DFT results

Within ωB97X-D3(BJ), the gas-phase reaction Rh(Me-amd)(CO)$_2$ + PH$_3$ → RhH(Me-amd)(PH$_2$)(CO)$_2$ (Me-amd: N,N'-dimethylacetamidinate) is found to have a Hirshfeld charge on Rh in the product of 0.32 e.